| crystal | case | method | lowest Wiberg bond order from Mn to the ligand's carbonyl O | highest Wiberg bond order from Mn to the ligand's carbonyl O | manganese–hydroxo Wiberg bond order (WBO) | lowest Mn–H2O bond order (Wiberg) | Mn–H₂O Wiberg bond order (highest value) |
|---|---|---|---|---|---|---|---|
| uncharged aqueous species [Mn(C5H7O2)(OH)(H2O)2] | distorted trigonal bipyramidal, sextet, ligand bound by 2 carbonyl O; ligand, in any protonation state: acetylacetonate | ωB97M-V/SMD//B3LYP-D4 with no outer waters | 0.19 | 0.21 | 0.34 | 0.12 | 0.14 |